Simulation summary

Q: What does HSE06 on r2SCAN geometries give for an O atom (bonded to 1 In, 1 Ga and 2 Zn; 3.22 Å from the defect) at an O vacancy (charge 0; the missing O was bonded to 1 In and 2 Zn; nearest metals Zn at 1.7 Å, Zn at 1.7 Å, In at 2.5 Å, Ga at 3.6 Å and Zn at 3.6 Å) in amorphous InGaZnO4 (cooled at 270 K/ps) (remark: such values missed their lab check; a learned potential made the glass)?
A: The oxygen-17 quadrupolar coupling C_Q is -3.68 MHz.